DFT results

Crystal & Symmetry & System & Functional & ¹⁷O isotropic hyperfine coupling constant [MHz] & Axial component of the ¹⁷O hyperfine tensor, (A∥ − A_iso)/2 [MHz] & ¹⁷O quadrupole coupling constant [MHz] & net spin within the atom's Voronoi cell [electrons] \\
\hline
monoclinic HfO2 & P21/c & Ca on Hf's site next to interstitial Cu, charge +2, spin 1/2, about C1 symmetry, nucleus: O with 2 Hf at 2.07 to 2.10 Å, 1 O at 2.30 Å and 1 Ca at 2.37 Å, with the most spin & PBEsol on HSE06 geometries & -34.8 & -65.7 & -6.85 & 0.433 \\